DFT results

r²SCAN run on Ca3SnTe4 (Pm-3m) finished: enthalpy of formation = -1.50 eV per atom
r2SCAN+rVV10, from the Fermi surface run on Nb₅Ni₄P₄ (I4/m, no. 87) finished: average Drude plasma frequency = 2.42 eV
phonons alone in PBEsol, with the spins held in order, at 300 K run on MnRhTe (F4̄3m, no. 216) finished: electron-phonon resistivity ρ_e-ph at T = 300 K = 42.81 μΩ cm
r2SCAN+rVV10 run on KNaSrHgSbAs (Pmc2₁, no. 26) finished: total magnetic moment per atom = 0.00 Bohr magnetons per atom
r²SCAN run on YAuO2 (R-3m) finished: mass per unit volume = 8.00 g/cm3, formation energy ΔE_cp relative to the most competing phases = 60 meV per atom, cohesive energy = 5.75 eV per atom
r²SCAN run on Y₆N₅ (C2/m, no. 12) finished: elastic shear modulus = 102 GPa, Young's modulus of elasticity = 247 GPa
r2SCAN+U run on Cr₈O₂₁ (P1̄, no. 2) finished: total magnetic moment per atom = 0.00 Bohr magnetons per atom
HSEsol run on La₃Cu₃Bi₄ (I4̄3d, no. 220) finished: calculated minimum direct band gap = 0.59 eV, mass per unit volume = 9.71 g/cm3, formation energy ΔE_cp relative to the most competing phases = -37 meV per atom
r²SCAN run on ZnAu₂SiTe₄ (I4̄2m, no. 121) finished: mass per unit volume = 7.04 g/cm3, cohesive energy = 2.89 eV per atom, Fermi-level density of states = 0.005 per eV per atom
r2SCAN+rVV10 run on Li₃YSb₂ (011̄1) surface (P3̄m1, no. 164) finished: E_surf = 0.67 J/m2
r²SCAN run on NbS (P-6m2), (10-10) surface finished: E_surf = 1.23 J/m2
r²SCAN run on Bi₂Cu₃PdO₇ (P2/m, no. 10) finished: mass per unit volume = 8.20 g/cm3, formation energy ΔE_cp relative to the most competing phases = 86 meV per atom, cohesive energy = 3.97 eV per atom
r2SCAN+rVV10 run on TlAuS2 (I-42d), (103) surface (remark: perhaps lowered by a distortion) finished: E_surf = 0.27 J/m2
r2SCAN+rVV10 run on CsSb2O6 (Fd-3m) finished: ω_p (E ∥ a) = 0.71 eV, Drude plasma frequency for E ∥ b = 0.71 eV, plasma frequency for light polarized along c = 0.71 eV, largest plasma energy ħω_p along any direction = 0.71 eV
r2SCAN, for the best-conducting or the mean polarisation run on LuY₆SbSe₇ (F4̄3m, no. 216) (remark: above a zero of ε1 at 1.79 eV that is too damped to count) finished: lowest plasmon energy for the electric field along the most conductive direction or averaged over directions = 16.70 eV
HSE06, on the structure from r2SCAN+rVV10, of the electrons alone, at long wavelengths run on RhPS (P2₁3, no. 198) finished: birefringence Δn calculated with HSE06 = 0.000, index of refraction calculated with HSE06 = 3.710
r²SCAN run on TiNbVB₆ (P6̄m2, no. 187) (remark: the magnetic order is undecided) finished: total magnetic moment per atom = 0.00 Bohr magnetons per atom
r²SCAN run on TaNb2Re (Fm-3m) finished: B_0 = 234 GPa
r2SCAN+rVV10 run on In₄Sn(PF₆)₄Cl₂ (C2, no. 5) finished: elastic shear modulus = 5 GPa, Young's modulus of elasticity = 13 GPa
r²SCAN run on HoCo2B2 (I4/mmm) finished: resistivity ρ at 300 K = 12.2 μΩ cm
r2SCAN, from the Fermi surface run on NbW3 (Pm-3n) finished: average Drude plasma frequency = 4.17 eV
r²SCAN run on Li₃Mg₂ZnAs₃ (I4̄m2, no. 119) finished: total magnetic moment per atom = 0.00 Bohr magnetons per atom
strained cells' levels (r2SCAN, without spin-orbit coupling) run on NaHgCdInTe4 (I-4), temperature: 600, bands: hse06, carriers: holes, doping: 19 finished: deformation potential constant for holes = 1.0 eV
r²SCAN run on InSnTaO₆ (P321, no. 150) finished: enthalpy of formation = -2.32 eV per atom